According to r2SCAN+rVV10, the La(111)/BaF₂(111) (fluorite structure) interface has a spacing of 2.68 Å.
According to r2SCAN+rVV10, the Cu(001)/BaF₂(111) (fluorite structure) interface has a spacing of 2.25 Å.
At the r2SCAN+rVV10 level, the Ni(001)/Sr-ended SrZrO₃(101) (orthorhombic perovskite structure) interface shows a spacing of 2.38 Å.
According to r2SCAN+rVV10, the CuAu(101)/TiO₂(001) (anatase structure) interface has a spacing of 1.59 Å.
According to r2SCAN+rVV10, Al3Sc(111) on Pd2Si(11−21) (Fe2P structure) has a spacing of 2.07 Å.
According to r2SCAN+rVV10, Ir(001) on Si3N4(0001) (β-silicon nitride structure) has a spacing of 1.53 Å.
According to r2SCAN+rVV10, the CuZn(110)/SiC(101̄0) (4H structure) interface has a spacing of 1.61 Å.
According to r2SCAN+rVV10, the Pd(111)/Y₂SiO₅(1̄11) (X2 oxyorthosilicate structure) interface has a spacing of 2.05 Å.
According to r2SCAN+rVV10, the Ce(001)/LiCl(110) (rock salt structure) interface has a spacing of 2.59 Å.
According to r2SCAN+rVV10, the Sb(0001)/ZrO₂(111) (baddeleyite structure) interface has a spacing of 2.56 Å.
At the r2SCAN+rVV10 level, the Ag(001)/Ga₂O₃(011̄2) (corundum structure) interface shows a spacing of 2.15 Å.
At the r2SCAN+rVV10 level, the Cd(0001)/HfO₂(210) (polar orthorhombic hafnia structure) interface shows a spacing of 2.30 Å.
According to r2SCAN+rVV10, the Au(001)/HfO₂(1̄11) (baddeleyite structure) interface has a spacing of 1.94 Å.
At the r2SCAN+rVV10 level, the Pb(111)/GaPO₄(011̄2) (berlinite structure) interface shows a spacing of 2.24 Å.
At the r2SCAN+rVV10 level, the Au(111)/BAs(110) (zinc blende structure) interface shows a spacing of 2.19 Å.
According to r2SCAN+rVV10, the Rh(111)/Al₂O₃(0001) (corundum structure) interface has a spacing of 2.17 Å.